Simulation summary

Zr2Fe in I4/mcm | r2SCAN | wavenumber shift per unit pressure of the highest-lying mode 2.7 cm-1/GPa | −d ln ω_max/d ln V 1.32 | lowest mode gamma of vibrations at 50 cm-1 or higher 0.4 | incompressibility 101 GPa
DyCuCd in #189 | r2SCAN | wavenumber shift per unit pressure of the highest-lying mode 4.7 cm-1/GPa | −d ln ω_max/d ln V 2.07 | lowest mode gamma of vibrations at 50 cm-1 or higher 1.3 | incompressibility 80 GPa